Crystal, Space group, Case, Theory, Result
Zn3AsBrCl2, Pm, -, r2SCAN meta-GGA, static dielectric constant ε0 8.8
CsIF, I4/mmm, -, HSE06 hybrid DFT, theoretical minimum direct energy gap 3.165 eV
H2InBr5, P1, -, PET-OMat-S+D3(BJ) (machine-learned potential), lowest optical phonon frequency at Γ (imaginary shown as negative) 29.59 cm-1
BeZnSe2, P3m1, "-4.5% uniaxial strain along [0001], other dimensions held", RS-DDH, theoretical minimum direct energy gap 3.746 eV